First-principles data

SiOCH model surface of methylated a-SiO2 (2.8 Si-CH3/nm², 1.4 OH/nm²), reaction OH* + Hhfac → hfac* + H2O (Hhfac = hexafluoroacetylacetone (enol)), supercell area 1.45 nm², p_gas = 10 Pa; transition-state theory on ωB97M-V//r²SCAN+rVV10 (remark: r2SCAN+rVV10 missed its lab check on sticking probabilities; one patch of a glass that a learned potential made; the slab may have a lower form); log10 of the net rate per site in s⁻¹ at 150 °C, ignoring competing reactions: -4.9; log10 of the net rate per site in s⁻¹ at 250 °C, ignoring competing reactions: -4.3; log10 of the net rate per site in s⁻¹ at 350 °C, ignoring competing reactions: -3.8; log10 of the net rate per site in s⁻¹ at 450 °C, ignoring competing reactions: -3.5
amorphous Si3N4 with 4.3 NH2 and 4.3 NH per nm², reaction N-H* + HfCp(NMe2)3 → N-Hf(C5H5)(NMe2)2* + HNMe2 (HfCp(NMe2)3 = (cyclopentadienyl)tris(dimethylamido)hafnium) at a full inhibitor layer of trichloro(propyl)silane (bound by Si(nPr)Cl3 + H* → SiC3H7Cl2* + HCl; 2.6 per nm²), 1.16 nm² cell, gas at 10 Pa; transition-state theory on ωB97M-V//r²SCAN+rVV10 (remark: not checked against measurements; from a constrained structure, not a true saddle; its edge-sharing tetrahedra may be unusually reactive; one patch of a glass that a learned potential made; the final products' energy is unknown; the slab has a lower form; with estimated vibrations); log10 of the net rate per site in s⁻¹ at 150 °C, ignoring competing reactions: -31.5; log10 of the net rate per site in s⁻¹ at 250 °C, ignoring competing reactions: -26.3; log10 of the net rate per site in s⁻¹ at 350 °C, ignoring competing reactions: -22.7